DFT results

4H-SiC, Fe at an interstitial site, 4H polytype, charge +2, no free-carrier scattering, 1e20 defects/cm³, 300 K, relaxation-time approximation
functional: PBEsol (partly with r2SCAN force constants) + T-matrix and Boltzmann transport
remark: the same calculation in r2SCAN missed its lab check on dopants that give free carriers; the defect's scattering is probably a little low
phonon frequency at 50% thermal conductivity accumulation: 3.2 THz
cutoff phonon mean free path for 50% accumulation of κ_lat: 950 nm